At the DFT-PBE level, orthorhombic Ba2MgAl4Si in Pmmn, #59 shows a magnetic moment per atom of 0.0 μ_B/atom.
According to DFT (r2SCAN), Li2CdPb in F-43m has a magnetic moment per atom of 0.0 μ_B/atom.
At the r²SCAN+rVV10 level, orthorhombic CsLuO2 in Pna21, #33 shows a magnetic moment per atom of 0.0 μ_B/atom.
According to DFT (r2SCAN), tetragonal BeGa2O4 in I-42d, #122 has a magnetic moment per atom of 0.0 μ_B/atom.
At the DFT-PBE level, hexagonal LaAuSi in P63/mmc, #194 shows a magnetic moment per atom of 0.0 μ_B/atom.
According to DFT-PBE, orthorhombic CrIr in Pmma, #51 has a magnetic moment per atom of 0.0 μ_B/atom.
According to DFT (r2SCAN), monoclinic BiHg2F7 in Cm, #8 has a magnetic moment per atom of 0.0 μ_B/atom.
According to DFT (r2SCAN), orthorhombic Cs2ZnCl4 in Pnma, #62 has a magnetic moment per atom of 0.0 μ_B/atom.
At the r²SCAN+rVV10 level, tetragonal CsKTl2Cl4 in I4mm, #107 shows a magnetic moment per atom of 0.0 μ_B/atom.
At the r²SCAN+rVV10 level, hexagonal SrAuSb in P63/mmc, #194 shows a magnetic moment per atom of 0.0 μ_B/atom.
At the r²SCAN+rVV10 level, CsSi3P3 in P2/m shows a magnetic moment per atom of 0.0 μ_B/atom.
At the DFT (r2SCAN) level, tetragonal Li2Ca3Mg2F12 in I41/acd, #142 shows a magnetic moment per atom of 0.0 μ_B/atom.
According to DFT-PBE, rocksalt TiN in Fm-3m, #225 has a magnetic moment per atom of 0.0 μ_B/atom.
According to r²SCAN+rVV10, monoclinic GaCl in C2/m, #12 has a magnetic moment per atom of 0.0 μ_B/atom.
According to DFT (r2SCAN), tetragonal CaRuIrSi2 in I-4m2, #119 has a magnetic moment per atom of 0.0 μ_B/atom.
According to DFT (r2SCAN), orthorhombic ErPt in Cmcm, #63 (remark: 4f moments left out) has a magnetic moment per atom of 0.0 μ_B/atom.